With hybrid DFT (HSE06), we obtain for V_F[0] in ordered Ba₀.₅Sr₀.₅CuSF (P4mm, #99) (32-atom cell) (remark: doubtful) a total spin moment per cell of 1 Bohr magnetons.
Calculations on Ni_Co[0] in CoCuNiO₄ (Imma, #74) (28-atom cell) with r2SCAN+rVV10 yield a total spin moment per cell of 1 Bohr magnetons and a largest single-site spin moment (m_max) of 0.738 Bohr magnetons.
Calculations on Ta_Cu in CCuNS (P6₃mc, #186) (1 in 8) with AM05+U yield a total spin moment per cell of 1.997 Bohr magnetons.
With WC, we obtain for V_Ba[0] in BaF₅Y (P4/mmm, #123) (28-atom cell) a total spin moment per cell of 1.976 Bohr magnetons and a largest single-site spin moment (m_max) of 0.290 Bohr magnetons.